First-principles data

Fe17InO24 (Imm2) by r²SCAN+U shifted to the HSE06 gap => computed energy difference ΔE (absorption onset minus band gap) 0.45 eV, lowest photon energy with direct absorption coefficient α_dir ≥ 10 μm⁻¹ 1.55 eV, 589 nm absorption coefficient due to k-conserving transitions 1.9 per μm, limiting efficiency of a 0.5-micrometre-thick solar cell based on the direct absorption spectrum 20.3 %
Li3Sc2USe6 (C2/m) by r²SCAN shifted to the HSE06 gap => computed energy difference ΔE (absorption onset minus band gap) 0.03 eV, lowest photon energy with direct absorption coefficient α_dir ≥ 10 μm⁻¹ 1.17 eV, 589 nm absorption coefficient due to k-conserving transitions 4.4 per μm, limiting efficiency of a 0.5-micrometre-thick solar cell based on the direct absorption spectrum 28.4 %
C12H32Au2Cl8N2O6 (P-1) by r²SCAN+rVV10 shifted to the HSE06 gap => computed energy difference ΔE (absorption onset minus band gap) 0.06 eV, lowest photon energy with direct absorption coefficient α_dir ≥ 10 μm⁻¹ 4.06 eV, 589 nm absorption coefficient due to k-conserving transitions 0.00 per μm, limiting efficiency of a 0.5-micrometre-thick solar cell based on the direct absorption spectrum 7.4 %
PaMo6S8 (R-3) by r²SCAN shifted to the HSE06 gap => computed energy difference ΔE (absorption onset minus band gap) 0.31 eV, lowest photon energy with direct absorption coefficient α_dir ≥ 10 μm⁻¹ 2.16 eV, 589 nm absorption coefficient due to k-conserving transitions 8.5 per μm, limiting efficiency of a 0.5-micrometre-thick solar cell based on the direct absorption spectrum 22.8 %